InGaZnO4 (P2/m), vacancy of In, Ga and Zn ordered in rows, charge -2, spin 1/2, on the In site with 6 O at a mean 2.19 Å, about Cs symmetry, nucleus: In with 6 O at 2.09 to 2.26 Å, 2.23 Å from the atom with the most spin, mean of 2 alike; PBEsol on HSE06 geometries; ¹¹⁵In nuclear quadrupole coupling constant 136 MHz; N↑ − N↓ in the atom's Voronoi cell -0.004 electrons
cubic diindium trioxide, O–O complex (O_i–O_i), charge +1, spin 1/2, about C1 symmetry, nucleus: In with 6 O at 2.11 to 2.24 Å, 4.63 Å from the atom with the most spin; PBEsol on HSE06 geometries; ¹¹⁵In nuclear quadrupole coupling constant 140 MHz; N↑ − N↓ in the atom's Voronoi cell 0.000 electrons